1. fluorinated rutile SnO2(110), with 9.3 F per nm², reaction Sn* + 4 F* + 4 CH3SH(g) → Sn vacancy + Sn(SCH3)4(g) + 4 HF(g) at a top Sn atom (originally bonded to 5 O and 1 F), 1.29 nm² cell: rev-vdW-DF2//r2SCAN+rVV10 (remark: r2SCAN+rVV10 missed its lab check on which materials etch; sensitive to the slab's thickness) overall reaction energy, normalised to the number of atoms removed 3.96 eV